Computed values

| crystal | symmetry | functional | remark | result |
|---|---|---|---|---|
| Sb2Te | Cmcm, No. 63 | r2SCAN+rVV10 | - | C44 5.9 GPa; C55 9.7 GPa; C66 10.2 GPa |
| yttrium zirconium iridium germanide Y2ZrIr4Ge3 | P-4m2, No. 115 | DFT (r2SCAN) | - | C11 229 GPa; C12 133 GPa; C13 129 GPa; C33 270 GPa; C44 33.4 GPa; C66 90.6 GPa |
| Bi2S3 | C2/m | r2SCAN+rVV10 | - | C44 12.1 GPa; C55 17.3 GPa; C66 23.1 GPa; C15 5.3 GPa; C25 -2.4 GPa; C35 -5.8 GPa |
| TiTaMo | Cmcm | DFT (r2SCAN) | - | C44 68.7 GPa; C55 66.5 GPa; C66 37.9 GPa |
| Mn5SnO8 | C2 | r2SCAN+U | - | C11 193 GPa; C12 137 GPa; C13 114 GPa; C22 209 GPa; C23 120 GPa; C33 166 GPa |
| ordered Ge0.3125Si0.6875 | P1, No. 1 | DFT (r2SCAN) | - | C11 184 GPa; C12 37.5 GPa; C13 46.1 GPa; C22 191 GPa; C23 39.5 GPa; C33 182 GPa |
| Ag2CdGeTeSe3 | Cm, No. 8 | r2SCAN+rVV10 | - | C46 0.2 GPa |
| Mg4CuGa5 | I4 | DFT (r2SCAN) | - | C11 83.6 GPa; C12 50.9 GPa; C13 30.8 GPa; C33 94.5 GPa; C44 14.6 GPa; C66 32.1 GPa |
| calcium rhodium silicide Ca3RhSi3 | Cmcm, No. 63 | DFT (r2SCAN) | - | C44 51.5 GPa; C55 69.5 GPa; C66 30.9 GPa |
| vanadium selenide V9Se8 | P1, No. 1 | DFT (r2SCAN) | - | C44 47.5 GPa; C55 41.3 GPa; C66 26.6 GPa; C14 3.0 GPa; C15 -2.3 GPa; C16 2.0 GPa |
| lithium aluminium amide | P21/c, No. 14 | r2SCAN+rVV10 | - | C46 -0.2 GPa |
| lithium copper phosphide Li2CuP | P63/mmc, No. 194 | DFT (r2SCAN) | - | C11 180 GPa; C12 47.8 GPa; C13 15.6 GPa; C33 98.1 GPa; C44 34.8 GPa |
| La2SiO4(CN2) | P-1, No. 2 | DFT (r2SCAN) | - | C11 208 GPa; C12 70.4 GPa; C13 61.4 GPa; C22 185 GPa; C23 56.6 GPa; C33 179 GPa |
| LiZnPSe4 | I-4 | r2SCAN+rVV10 | - | C16 -3.7 GPa |
| intermetallic CaSc4Rh5 | P4/mmm, No. 123 | DFT (r2SCAN) | - | C11 219 GPa; C12 83.3 GPa; C13 81.2 GPa; C33 207 GPa; C44 49.1 GPa; C66 51.4 GPa |
| SrRhSi | P213 | DFT (r2SCAN) | - | C11 90.4 GPa; C12 76.7 GPa; C44 16.5 GPa |
| lanthanum magnesium nickel phosphide LaMgNi2P2 | P-3m1, No. 164 | DFT (r2SCAN) | - | C11 235 GPa; C12 76.3 GPa; C13 92.1 GPa; C33 109 GPa; C44 66.9 GPa; C14 29.2 GPa |
| CsCl-type sodium hydride | - | DFT (r2SCAN) | elastically unstable | C11 106 GPa; C12 -15.0 GPa; C44 -4.1 GPa |
| Hf4Ga2CN | P-3m1, No. 164 | DFT (r2SCAN) | - | C11 298 GPa; C12 70.0 GPa; C13 107 GPa; C33 265 GPa; C44 118 GPa; C14 1.1 GPa |
| V(CN2)F | Cmcm, No. 63 | r2SCAN+rVV10 | - | C11 266 GPa; C12 27.2 GPa; C13 35.3 GPa; C22 65.4 GPa; C23 16.0 GPa; C33 52.3 GPa |
| intermetallic IrIn2Sn | Cmcm, No. 63 | DFT (r2SCAN) | - | C44 41.4 GPa; C55 56.3 GPa; C66 31.2 GPa |
| manganese iridium telluride Mn2IrTe6 | P-31m, No. 162 | r2SCAN+rVV10 | - | C11 84.7 GPa; C12 33.8 GPa; C13 28.9 GPa; C33 43.1 GPa; C44 17.4 GPa; C15 9.0 GPa |
| Ta2MnFeIr2Zn2 | P-4m2, No. 115 | DFT (r2SCAN) | - | C11 328 GPa; C12 78.8 GPa; C13 186 GPa; C33 219 GPa; C44 129 GPa; C66 32.9 GPa |
| MgIn3Ga | P-1 | DFT (r2SCAN) | - | C45 0.1 GPa; C46 0.3 GPa; C56 -1.6 GPa |
| intermetallic Y3Mg3Ir2Cu | P-62m, No. 189 | DFT (r2SCAN) | - | C11 126 GPa; C12 62.4 GPa; C13 70.3 GPa; C33 122 GPa; C44 41.8 GPa |
| barium bismuth iron oxide Ba4Bi3FeO12 | Im-3m, No. 229 | r2SCAN+U | - | C11 232 GPa; C12 78.1 GPa; C44 70.4 GPa |
| gold scandium sulfide AuSc6S4 | Cmcm, No. 63 | DFT (r2SCAN) | - | C11 164 GPa; C12 83.6 GPa; C13 52.1 GPa; C22 152 GPa; C23 64.7 GPa; C33 181 GPa |
| copper magnesium chromium oxide Cu3MgCr4O12 | Im-3, No. 204 | r2SCAN+U | - | C11 379 GPa; C12 152 GPa; C44 106 GPa |
| Zr3AuS | Cmcm | DFT (r2SCAN) | - | C44 45.8 GPa; C55 53.3 GPa; C66 62.6 GPa |
| nickel platinum oxide Ni3PtO | Pm-3m, No. 221 | DFT (r2SCAN) | - | C11 290 GPa; C12 107 GPa; C44 64.2 GPa |
| chromium zirconium selenide Cr2ZrSe4 | C2/m, No. 12 | DFT (r2SCAN) | - | C44 38.7 GPa; C55 31.5 GPa; C66 33.6 GPa; C15 -3.9 GPa; C25 6.4 GPa; C35 5.1 GPa |
| intermetallic Ni3Zn2Sn2 | R3m, No. 160 | DFT (r2SCAN) | - | C11 195 GPa; C12 120 GPa; C13 82.8 GPa; C33 217 GPa; C44 37.3 GPa; C14 -24.9 GPa |